Calculated properties

Compound & Symmetry & Case & Functional & Remark & Result \\
\hline
titanium monosilicide & Pnma & interstitial Pt (Pt_i) diffusion, axes b < c < a & optB86b-vdW on r2SCAN geometries & not checked against measurements & Em along [010] 1.66 eV; 3D migration barrier 1.84 eV; transition-state solution energy of Pt, highest saddle, vs. elemental bulk Pt 4.56 eV; true interstitial energy above the ground-state configuration on a host lattice site 0.07 eV; interstitial migration energy Em along a path that never takes a substitutional site 1.59 eV \\
Ni2Al3 & P-3m1 & vacancy-assisted Fe migration, on Al's site, paired with a vacancy of Al & RPBE on r2SCAN geometries & not checked against measurements; activation energies built on it missed their lab check & barrier to migration parallel to the (001) plane 0.83 eV; Em (3D), upper bound 0.92 eV; E_saddle,max (solute hops) − E_min (solute–vacancy pair) 0.92 eV \\
diffusion of the interstitial C along the coincidence interface of tetragonal MoSi2(110) with two sheets of graphene & - & matched at 4:13 surface cells, rotated by 13.9°, graphene strained by 2.1% and 1.8% & rev-vdW-DF2 & the same calculation in r2SCAN missed its lab check; an idealized interface & Em along [-111] 1.41 eV; in-plane migration barrier perpendicular to [-111] 1.41 eV; lowest-direction migration energy relative to bulk 1.03 eV; migration barrier in the easiest direction minus the bulk's, plus the segregation energy -2.46 eV \\
diffusion of the pair of substitutional C and a vacancy on N sites along the Σ5 (310)[001] symmetric tilt grain boundary in rock-salt TiN & - & - & r2SCAN & not checked against measurements & Em along [001] 3.37 eV; Em along [1-30] 3.52 eV; lowest-direction migration energy relative to bulk -1.18 eV; migration barrier in the easiest direction minus the bulk's, plus the segregation energy -1.69 eV \\
Nb4N3 & I4/mmm & Au migration by the vacancy mechanism, on Nb's site, paired with a vacancy of Nb & RPBE on r2SCAN geometries & not checked against measurements; activation energies built on it missed their lab check & barrier to migration parallel to the (001) plane 3.73 eV; Em (3D), upper bound 4.40 eV; E_saddle,max (solute hops) − E_min (solute–vacancy pair) 2.01 eV \\
ruthenium monosilicide & Pm-3m & vacancy-assisted Al migration, on Ru's site, paired with a vacancy of Ru & PBEsol on r2SCAN geometries & not checked against measurements; an upper bound; activation energies built on it missed their lab check & 3D migration barrier 3.86 eV; E_saddle,max (solute hops) − E_min (solute–vacancy pair) 1.28 eV \\
NiSi2 & Fm-3m & Co migration by the vacancy mechanism, starting from Co on Si's site and a vacancy of Si, whose lowest pair has Co moved to Ni's site & PBEsol on r2SCAN geometries & not checked against measurements; an upper bound; activation energies built on it missed their lab check & 3D migration barrier 2.25 eV; E_saddle,max (solute hops) − E_min (solute–vacancy pair) 1.56 eV \\
nickel monoaluminide & Pm-3m & vacancy-assisted Y migration, on Al's site, paired with a vacancy of Al & r2SCAN & not checked against measurements; activation energies built on it missed their lab check & 3D migration barrier 2.55 eV; E_saddle,max (solute hops) − E_min (solute–vacancy pair) 2.55 eV \\
tungsten & Pm-3n & vacancy-assisted Re migration, on W's site, paired with a vacancy of W & optB86b-vdW on r2SCAN geometries & not checked against measurements & Em along [100] 2.96 eV; Em (3D), upper bound 3.16 eV; E_saddle,max (solute hops) − E_min (solute–vacancy pair) 2.94 eV; impurity–vacancy binding energy (positive if attractive) 0.06 eV \\
IrAl & Pm-3m & vacancy-assisted Cr migration, on Ir's site, paired with a vacancy of Ir & optB86b-vdW on r2SCAN geometries & not checked against measurements; an upper bound; activation energies built on it missed their lab check & 3D migration barrier 4.38 eV; E_saddle,max (solute hops) − E_min (solute–vacancy pair) 2.72 eV \\
hafnon (hafnium silicate) & - & interstitial Ge (Ge_i) diffusion, path: the lowest for long-range travel along one line, charge +4 & r2SCAN & depends on the cell's size; not checked against measurements & activation barrier for hopping 1.21 eV \\
NbN & P-6m2 & Rh migration by the vacancy mechanism, on Nb's site, paired with a vacancy of Nb & RPBE on r2SCAN geometries & not checked against measurements; activation energies built on it missed their lab check & barrier to migration parallel to the (001) plane 2.85 eV; Em (3D), upper bound 3.52 eV; E_saddle,max (solute hops) − E_min (solute–vacancy pair) 2.65 eV \\
diffusion of the Al self-interstitial along the coincidence interface of NiAl(110) with Ta-terminated WC-type TaN(0001) & - & matched at 13:20 surface cells, rotated by 16.1°, TaN strained by 1.5% and -0.6% & r2SCAN & this method missed its lab check; an idealized interface; a path might leave an antisite behind & Em along [001] 1.72 eV; Em along [1-10] 1.72 eV \\
diffusion of the interstitial Al in bulk WC-type TaN & - & - & PBEsol & not checked against measurements & barrier to migration 2.67 eV \\
copper & Fm-3m & vacancy-assisted Ca migration, on Cu's site, paired with a vacancy of Cu & optB86b-vdW on r2SCAN geometries & not checked against measurements & 3D migration barrier 0.83 eV; E_saddle,max (solute hops) − E_min (solute–vacancy pair) 0.83 eV; impurity–vacancy binding energy (positive if attractive) 0.67 eV \\
ZrB2 & P6/mmm & Mn migration by the vacancy mechanism, on Zr's site, paired with a vacancy of Zr & r2SCAN & not checked against measurements; activation energies built on it missed their lab check & barrier to migration parallel to the (001) plane 4.93 eV; E_saddle,max (solute hops) − E_min (solute–vacancy pair) 2.19 eV \\
diffusion of the interstitial H along the coincidence interface of NiAl(110) with two sheets of graphene & - & matched at 9:20 surface cells, rotated by 30°, graphene strained by 0.8% and -1.2% & RPBE+D4 & the same calculation in r2SCAN missed its lab check; an idealized interface & Em along [001] 0.26 eV; Em along [1-10] 0.70 eV; lowest-direction migration energy relative to bulk -0.28 eV; migration barrier in the easiest direction minus the bulk's, plus the segregation energy -1.33 eV \\
tungsten carbide & P-6m2 & vacancy-assisted In migration, on C's site, paired with a vacancy of C & optB86b-vdW on r2SCAN geometries & not checked against measurements; an upper bound; activation energies built on it missed their lab check & barrier to migration parallel to the (001) plane 3.17 eV; Em (3D), upper bound 5.05 eV; E_saddle,max (solute hops) − E_min (solute–vacancy pair) 2.30 eV \\
fluorite calcium fluoride & - & interstitial He (He_i) diffusion, path: the lowest for long-range travel, charge 0 & HSE06 & not checked against measurements & activation barrier for hopping 1.47 eV; migration volume (positive if pressure raises the barrier) 7.4 Å³; dE_m/dε for in-plane biaxial strain, (001) plane (ε > 0 in tension, min. over orientations) -60 meV/%; strain derivative of the migration barrier for biaxial strain in the (001) plane (tensile positive), maximum over orientations -55 meV/%; min. dE_m/dε over orientations (uniaxial stress ∥ [110], tensile ε > 0) -29 meV/%; (∂Em/∂ε)_max over orientations, uniaxial stress along [110], tension positive 0 meV/% \\
IrO2 & P42/mnm & V migration by the interstitial mechanism & PBEsol on r2SCAN geometries & not checked against measurements & Em along [001] 0.20 eV; 3D migration barrier 1.51 eV; transition-state solution energy of V, highest saddle, vs. elemental bulk V 0.32 eV \\
diffusion of the pair of substitutional Mo and a vacancy on Si sites in bulk C54 TiSi2 & - & - & PBEsol & not checked against measurements & barrier to migration 1.30 eV \\
titanium silicon carbide & P63/mmc & interstitial Mo (Mo_i) diffusion & r2SCAN & not checked against measurements & barrier to migration parallel to the (001) plane 0.54 eV; transition-state solution energy of Mo, highest saddle, vs. elemental bulk Mo 2.64 eV \\
tungsten disilicide & I4/mmm & interstitial Nb (Nb_i) diffusion & optB86b-vdW on r2SCAN geometries & not checked against measurements & barrier to migration parallel to the (001) plane 1.87 eV; Em (3D), upper bound 3.55 eV; true interstitial energy above the ground-state configuration on a host lattice site 0.60 eV; interstitial migration energy Em along a path that never takes a substitutional site 1.35 eV \\
Ni3Si & Pm-3m & Pt migration by the interstitial mechanism & RPBE on r2SCAN geometries & not checked against measurements & 3D migration barrier 1.22 eV; transition-state solution energy of Pt, highest saddle, vs. elemental bulk Pt 4.33 eV \\